Q: What does DFT (r2SCAN) give for Pd2Pt3 (space group I4/mmm, #139)?
A: The calculated energy gap is 0.00 eV.

Q: What does hybrid DFT (HSE06) give for Ba8As5I (space group I-4, #82)?
A: The calculated energy gap is 1.67 eV.

Task: estimate the DFT (r2SCAN) result for Mg5Ir3 (space group Cmmm, #65).
Answer: calculated energy gap 0.00 eV

Q: What does hybrid DFT (HSE06) give for La2PrNdO4Se3 (space group Amm2, #38) (remark: 4f levels left out)?
A: The calculated energy gap is 2.28 eV.

Q: What does DFT (r2SCAN) give for SrNiCuSi (space group P63mc, #186)?
A: The calculated energy gap is 0.00 eV.

Q: What does DFT (r2SCAN) give for BaGa4Sn12 (space group Im-3, #204)?
A: The calculated energy gap is 0.00 eV.

Task: estimate the r2SCAN+rVV10 result for TlAgTiTe3 (space group P21/m).
Answer: calculated energy gap 0.22 eV

Task: estimate the hybrid DFT (HSE06) result for Li2HgSI2 (space group Cmc21, #36).
Answer: calculated energy gap 4.03 eV

Q: What does hybrid DFT (HSE06) give for Na2CeP2 (space group P-3m1)?
A: The calculated energy gap is 1.40 eV.

Task: estimate the DFT (r2SCAN) result for ZnGeO3 (space group C2/c, #15).
Answer: calculated energy gap 2.58 eV

Q: What does r2SCAN+rVV10 give for RbNa2PS4 (space group P-421c, #114)?
A: The calculated energy gap is 2.84 eV.

Task: estimate the DFT (r2SCAN) result for Ba3MgIn (space group Cmcm).
Answer: calculated energy gap 0.00 eV